formula, space group, system, method, remark, A_iso(⁵³Cr) [MHz], b(⁵³Cr) (hyperfine convention A∥ = a_iso + 2b) [MHz]
diamond cubic Si, Fd-3m, "defect pair of a substitutional zinc dopant and chromium at an interstitial site (Zn(Si)–Cr(i)), charge +1, spin 3/2, about C3v symmetry, nucleus: Cr with 1 Zn at 2.45 Å and 9 Si at 2.57 to 2.87 Å, part of the defect and with the most spin", r2SCAN on HSE06 geometries, "transition-metal guests' couplings missed their lab check; may be spin-contaminated; the orbital term is left out, and may be large; in a test radical the isotropic part was over 25% off the all-electron value", 3.18, 1.58